Computed values

crystal & symmetry & case & method & result & measured \\
\hline
ThPt2 & Pnma & - & DFT-PBE & magnetic moment 0.00 μB/atom & - \\
CsNa$_2$Cu$_2$Cl$_7$ & P2/c & - & r2SCAN+rVV10 & formation energy -1.47 eV/atom & - \\
Rh$_2$FeGa & I4/mmm & - & DFT-r2SCAN & magnetic moment 1.13 μB/atom & - \\
P$_4$S$_6$ & P2$_1$/m & - & r2SCAN+D4 & magnetic moment 0.00 μB/atom & - \\
Ca$_2$NdPbN & P4/mmm & - & DFT-PBE & formation energy -0.89 eV/atom & - \\
Co$_2$CrCl$_6$ & Pnnm & transition: Néel & r2SCAN+U+rVV10 fit to orders, Monte Carlo & Néel temperature by the fit to orders 121 K & - \\
Hf2ON2 & I-42d & - & r2SCAN+rVV10 & volume 12.8 Å³/atom & - \\
Ba$_2$BiUO$_6$ & R$\bar{3}$ & - & DFT-HSE06 & computed band gap 3.75 eV & - \\
SmGaSb$_2$ & C222$_1$ & - & DFT-r2SCAN & density 7.33 g/cm³; energy above competing phases 80 meV/atom; states at Fermi level 0.21 per eV per atom & density 7.467 g/cm³ (orthorhombic, single crystal, calculated from lattice parameters, X-ray) \\
RhTe6Br3 & R-3 & - & DFT-PBE & formation energy -0.29 eV/atom & - \\
SbSeI & Pnma & - & diffusion Monte Carlo on cohesion (with LDA's fixed nodes) & cohesive energy by diffusion Monte Carlo 2.52 eV per atom & - \\
Na$_4$MoO$_4$ & C2/m & - & DFT-r2SCAN & magnetic moment 0.00 μB/atom & - \\